DFT results

one-shot HSE06 on r2SCAN+rVV10 orbitals and geometries gives an unsupported (100) nanosheet comprising 6 cationic layers of m-Hf0.5Zr0.5O2 (P21/c) (interleaved Hf and Zr planes, top and bottom surfaces each with 2 HCl adsorbed per 27 Å² cell) (remark: this method missed its lab check; sensitive to the arrangement of H; the k-mesh can miss a band edge) a mean bulk-based ionization potential (IP) of the top and bottom surfaces of 9.36 eV.
r2SCAN+rVV10 predicts that a substrate-free film comprising 5 (111) cation planes of the cubic ZrO2 crystal (P-43m) (exchange of one O for 2 F on both faces, 2 per face per 45 Å² cell) (remark: not checked against measurements; the film left that phase as it relaxed, and what it became depends on the search; the k-mesh can miss a band edge) has an ionization energy averaged over both surfaces of 9.19 eV, an average electron affinity (EA) of the top and bottom surfaces of 4.42 eV and a calculated bandgap energy (counting any surface states) of 4.8 eV.
HSE06 on r2SCAN+rVV10 geometries predicts that a freestanding (001)-oriented tetragonal HfO2 (P42/nmc) thin film with a thickness of 8 cation layers (3.6 x 3.6 x 5.2 Å reference cell for hkl, uncovered surfaces) (remark: not checked against measurements; the k-mesh can miss a band edge) has an ionization energy averaged over both surfaces of 8.41 eV, an average electron affinity (EA) of the top and bottom surfaces of 3.05 eV and a calculated bandgap energy (counting any surface states) of 5.4 eV.